First-principles data

| Compound | Symmetry | System | Functional | Remark | Result |
|---|---|---|---|---|---|
| gaseous MgClI | - | name: chloroiodomagnesium | ωB97M-V without VV10//ωB97X-D3(BJ) | not checked against measurements | mean static electronic polarizability 10.8 Å³ |
| amorphous SiO2 surface bearing 4.1 OH groups per nm² | - | reaction O-H* + Mo(PhEt)2 → O-Mo(PhEt)(PhEt·H)* (Mo(PhEt)2 = bis(ethylbenzene)molybdenum) at a full inhibitor layer of (dimethylamino)trimethylsilane (bound by SiMe3(NMe2) + H* → SiC3H9* + C2H7N; 2.8 per nm²), 1.45 nm² cell | r2SCAN+rVV10 | not checked against measurements; a spectator ligand has slipped on or left its metal; an unconfirmed saddle; one patch of a glass that a learned potential made; the slab has a lower form | transition-state energy (relative to the separated reactants) 2.84 eV; activation barrier (from the adsorbed state) 3.56 eV; shift of the transition-state energy by the inhibitor (inhibited less uninhibited surface, each at its best site) 2.93 eV |
| ZrN | Fm-3m | randomly placed C atoms on N sites, 2.9 per 100 lattice sites, or 6% of the N sites | LDA on PBEsol geometries | - | density of states at the Fermi level 0.35 states/(eV atom) |
| bare MgO(100) | - | etch step CHF3(g) → CHF2 (on 1 Mg and 1 O) + F (on 1 Mg) (CHF3 breaking its C-F bond), 1.41 nm² cell | RPBE//r2SCAN+rVV10 | not checked against measurements | adsorption energy before reaction (negative if bound) 0.17 eV; reaction energy (from the separated reactants to the product) 0.40 eV |
| polar orthorhombic ZrO2 (space group 29) with cation-site Ga at 6.25% and compensating O vacancies on 1.56% of the O sublattice | - | (001) film at -3% biaxial strain, one quasi-random Zr30Ga2O63 cell | r2SCAN+rVV10 | - | effective coordination number of Ga 5.3; mean bond length of Ga 1.962 Å; effective coordination number of Zr 6.7; mean bond length of Zr 2.120 Å; effective coordination number of O 3.4; mean bond length of O 2.108 Å |
| RuCpEt(CO)2 adsorbed on Ru(0001), with a full layer of H in fcc hollows | - | coverage 0.99 per nm², intact | r2SCAN+rVV10 | - | net Bader charge on the adsorbate -0.01 e; work function change on adsorption -0.20 eV |
| electron-impact ion-pair formation from gas-phase IrF2(OH) yielding IrF2⁺ and OH⁻ | - | - | CCSD(T)//ωB97X-D3(BJ) | not checked against measurements | thermochemical threshold energy at 0 K 11.36 eV |
| loss of one Br atom from adsorbed SiBrCl to the surface, forming SiCl* and Br*, on Si-terminated MoSi2(112) in the tetragonal phase | - | - | r2SCAN+rVV10//rev-vdW-DF2 | the same calculation in rev-vdW-DF2 missed its lab check | activation barrier from the adsorbed reactant 0.22 eV |
| H-terminated Si(001)-(2×1) under −1.5% in-plane strain | - | reaction SiH4(g) + H* → SiH3* + H2(g) (exchange with a surface group; the molecule's Si atom gives one of its own H atoms to the leaving group, and takes the surface's) at a surface Si atom, 2.29 nm² cell | r2SCAN+rVV10 | - | zero-point correction to the activation barrier (from the adsorbed state) -0.13 eV; zero-point correction to the transition-state energy (relative to the separated reactants) -0.09 eV; zero-point correction to the adsorption energy before reaction 0.04 eV; zero-point correction to the reaction energy (from the separated reactants to the separated products) -0.10 eV |
| the aqueous reaction HBr + In(OH)2(NH2)(H2O) → NH3 + InBr(OH)2(H2O) | - | undissociated molecules at 1 mol/L in pure water, no explicit solvent | r2SCAN-D4/SMD//B3LYP-D4 | checked against only a few measurements | Gibbs energy of reaction at 25 °C -69.3 kJ/mol |
| amorphous multicomponent oxide with In, Ga and Zn cations in a mole ratio of 1:1:4 | - | Zn atom (bonded to 3 O; 3.88 Å from the defect) at an O vacancy holding two H (charge 0; as two H on metals; the missing O was bonded to 1 In and 3 Zn; nearest metals Zn at 1.9 Å, Zn at 2.1 Å, Zn at 2.3 Å, In at 2.6 Å and Zn at 3.1 Å) | LAK on r2SCAN geometries | such values missed their lab check; a learned potential made the glass | quadrupole coupling C_Q of ⁶⁷Zn 45.1 MHz |
| aqueous Si(OH)3-OSiH3 + OH⁻ reaction (Si–O cleavage, SiO2 cluster model) | - | 4 further explicit waters, etchant at 1 mol/L, associative path | ωB97M-V/C-PCM//B3LYP-D4 | this method missed its lab check; the change with temperature is unreliable | log10 of the Eyring rate per bond in s⁻¹ (80 °C, 1 mol/L of etchant) 4.0 |
| gas-phase dissociative electron attachment e⁻ + Hf(OtBu)3 → Hf(OtBu)2⁻ + OtBu | - | - | ωB97M-V//ωB97X-D3(BJ) | not checked against measurements | thermochemical threshold energy at 0 K 4.74 eV |
| H⁺ dissociation from aqueous [SbCl(OH)5]⁻ to form [SbOCl(OH)4]²⁻ | - | - | r2SCAN-D4/SMD//B3LYP-D4 with no outer waters and a literature proton hydration energy | the same calculation in ωB97M-V/SMD missed its lab check; the method's mean absolute error on like measurements is 4.0 log units | pKa at 25 °C 20.4 |
| five-coordinate site of α-AlF3(01-12) | - | ligand transfer F* + Si(CH3)4 → CH3* + SiF(CH3)3, which hands CH3 to a top Al atom (originally bonded to 5 F), 1.92 nm² cell | HSE06-D3(BJ)//r2SCAN+rVV10 | not checked against measurements | adsorption energy before reaction (negative if bound) -0.89 eV; reaction energy (from the separated reactants to the separated products) 1.21 eV; reaction energy (from the separated reactants to the adsorbed products, before desorption) -0.49 eV; desorption energy of the gaseous product 1.70 eV |
| Al0.83Sc0.17N (wurtzite), Y content 2.08% of cation sites | - | stress-free, one quasi-random Al39Sc8YN48 cell, single domain | PBEsol | not checked against measurements | elastic constant C11 320 GPa; elastic constant C12 141 GPa; elastic constant C13 124 GPa; elastic constant C33 255 GPa; elastic constant C44 96 GPa |
| ZnInGaO4 | R3m | silicon atom occupying a zinc lattice site, ordered model, charge +2, no free-carrier scattering, averaged over directions | r2SCAN + T-matrix and Boltzmann transport | this method missed its lab check on dopants that give free carriers; the defect's scattering is probably a little low; the real, disordered material conducts heat much less well | lattice thermal conductivity at 300 K (1e17 defects/cm³) 24.7 W/(m K); lattice thermal conductivity at 300 K (1e18 defects/cm³) 24.6 W/(m K); lattice thermal conductivity at 300 K (1e19 defects/cm³) 23.2 W/(m K); lattice thermal conductivity at 300 K (1e20 defects/cm³) 17.9 W/(m K); lattice thermal conductivity at 300 K (1e21 defects/cm³) 9.82 W/(m K) |
| amorphous Si3N4 surface with 4.3 NH2 nm⁻² and 4.3 NH nm⁻² | - | tricarbonyl(trimethylenemethane)ruthenium adsorbed on a full inhibitor layer of dichlorodimethylsilane (bound by SiMe2Cl2 + H* → SiC2H6Cl* + HCl; 2.6 per nm²), 1.16 nm² cell, gas at 10 Pa | transition-state theory on ωB97M-V//r2SCAN+rVV10 | not checked against measurements; one patch of a glass that a learned potential made; the slab has a lower form; with estimated vibrations | log10 of the equilibrium fractional coverage by the intact molecule, ignoring reactions (250 °C) -8.6 |
| amorphous multicomponent oxide with In, Ga and Zn cations in a mole ratio of 4:2:3 | - | In atom (bonded to 5 O; 3.66 Å from the defect) at interstitial H (charge +1; as a hydroxyl; nearest metals Ga at 2.4 Å, In at 2.7 Å, Ga at 2.8 Å, In at 2.8 Å and In at 2.8 Å) | r²SCAN | such values missed their lab check, which had only other elements; a learned potential made the glass | quadrupole coupling C_Q of ¹¹⁵In 103 MHz; field-gradient asymmetry η 0.76 |
| bare W(110) | - | reaction [C5H7O2]* + Ru(tmm)(CO)3 → [C5H7O2]Ru(tmm)(CO)2* + CO (Ru(tmm)(CO)3 = tricarbonyl(trimethylenemethane)ruthenium) at a full inhibitor layer of acetylacetone (enol) (bound by Hacac → C5H7O2* + ½ H2; 2.7 per nm²), 1.48 nm² cell, gas at 10 Pa | transition-state theory on optB88-vdW//r2SCAN+rVV10 | not checked against measurements; a higher saddle may lie on the way; from a constrained structure, not a true saddle; the top may be a constrained point on the way into the layer; with estimated vibrations | log10 of the net rate per site in s⁻¹, ignoring competing reactions (150 °C) -28.6; log10 of the net rate per site in s⁻¹, ignoring competing reactions (250 °C) -23.9; log10 of the net rate per site in s⁻¹, ignoring competing reactions (350 °C) -20.7 |
| clean copper (111) surface | - | tetrakis(dimethylamido)hafnium adsorbed on a full inhibitor layer of thiophene (bound by thiophene → C4H3S* + ½ H2; 4.7 per nm²), less one molecule per cell,, 1.48 nm² cell, gas at 10 Pa | transition-state theory on r2SCAN+rVV10 | not checked against measurements; with estimated vibrations | log10 of the equilibrium fractional coverage by the intact molecule, ignoring reactions (250 °C) -7.8 |
| interstitial H near the interface of SiO2 with Al0.25Ga0.75N of either polarity | - | 4.8 Å into the Al0.25Ga0.75N from interface 2, the N face, (000-1), of Al0.25Ga0.75N against SiO2, bonded to 1 N at charge +1, bonded to 2 Al + 1 Ga at charge -1, Fermi level at the VBM of Al0.25Ga0.75N, against H2 molecules | r²SCAN | one site in one model; not checked against measurements | formation energy (charge +1) -0.47 eV; formation energy (charge 0) 2.84 eV; formation energy (charge -1) 4.22 eV |
| TiSi2 | Fddd | Sb on Si's site, with a the shortest axis and c the longest | r²SCAN | - | relaxation volume (192-site supercell) 10.1 Å³; distance from the defect atom to the nearest Ti atom 2.63 Å; Bader charge of the Sb defect atom -0.59 e |
| an adlayer of atomic C on Si-terminated NbSi2(10-12) | - | 1.53 nm² cell | rev-vdW-DF2 | the surface itself rearranges; at best metastable in rev-vdW-DF2; lies above a mixture of thinner and denser layers in rev-vdW-DF2 | work function (7.8 per nm²) 4.85 eV; mean Bader charge per adsorbate (7.8 per nm²) -2.04 e; work function (9.1 per nm²) 4.89 eV; mean Bader charge per adsorbate (9.1 per nm²) -2.05 e; work function (9.8 per nm²) 4.71 eV; mean Bader charge per adsorbate (9.8 per nm²) -2.06 e |
| beta-Ga2O3 | C2/m | F on O's site next to Mg on Ga's site, in its lowest form at each charge | DD-r2SCAN | not checked against measurements | relaxation volume (charge 0) 3.3 Å³; slope of the formation energy with tensile biaxial strain in the (001) plane (charge 0) -63 meV/%; slope of the formation energy with tensile strain under uniaxial stress along [100] (charge 0) -12 meV/% |
| gas-phase dissociative ionization e⁻ + SH(OiPr) → SH⁺ + OiPr + 2 e⁻ | - | - | B2GP-PLYP-D3(BJ)//ωB97X-D3(BJ) | not checked against measurements | thermochemical threshold energy at 0 K 12.84 eV |
| bare Mo(110) substrate | - | ordered monolayer of the alkyne C14H26 (R-C≡CH → RCC* + ½ H2, R = dodecyl) | optB88-vdW on rev-vdW-DF2 geometries | this kind of calculation missed its lab check | packing density with the lowest energy per molecule (out of 3.58, 4.09 and 4.77) 3.58 molecules/nm² |
| the gas-phase dissociative electron attachment e⁻ + Ru(acac)(CO)2 → Ru(acac)(CO)⁻ + CO | - | acac: acetylacetonato | B2GP-PLYP-D3(BJ)//ωB97X-D3(BJ) | not checked against measurements; a ground state's spin is unsure | thermochemical threshold energy at 0 K 1.09 eV |
| N in place of C close to the boundary between the SiO2 film and the 4H-SiC(11-20) substrate | - | 2.4 Å into the 4H-SiC from interface 1 | HISS | one site in one model; shallow levels aren't counted | stable charge with the Fermi level at the VBM of 4H-SiC 1 e; stable charge with the Fermi level at the CBM of 4H-SiC -1 e |
| gas-phase reaction MoOF4 + Si(OH)(NH2)3 → MoO(OSi(NH2)3)F3 + HF | - | second reactant: a molecular model of a silanol on nitride; surface modeled: silicon nitride | transition-state theory with Eckart tunneling on PBE0-D3(BJ)//ωB97X-D3(BJ) | not checked against measurements | log10 of the rate constant in cm³ molecule⁻¹ s⁻¹ (100 °C, high-pressure limit) -15.0; log10 of the rate constant in cm³ molecule⁻¹ s⁻¹ (200 °C, high-pressure limit) -15.1; log10 of the rate constant in cm³ molecule⁻¹ s⁻¹ (300 °C, high-pressure limit) -15.2; log10 of the rate constant in cm³ molecule⁻¹ s⁻¹ (400 °C, high-pressure limit) -15.2 |
| initially bare C-type (bixbyite) Y2O3(111) after HCl adsorption to a surface coverage of 1.5 per square nanometer | - | 1.94 nm² cell | r2SCAN+rVV10 | from a provisional projection | mean Cl-Y ICOHP (added Cl bonded to 3 Y) -1.99 eV; mean Cl-Y bond order ICOBI (added Cl bonded to 3 Y) 0.29 |
| the gas-phase dissociative electron attachment e⁻ + Pt(MeCp)Me3 → Pt(MeCp)Me2⁻ + CH3 | - | - | r2SCAN-D4//ωB97X-D3(BJ) | not checked against measurements | thermochemical threshold energy at 0 K 0.55 eV |